Calculated properties

Crystal, Case, Method, Shortest nonbonded distance from adsorbate Cl to surface H [Å]
"SiMe3Cl adsorbed on 4H-SiC(000-1), with one H on each top C atom", "coverage 1.02 per nm², intact", r²SCAN+rVV10, 3.00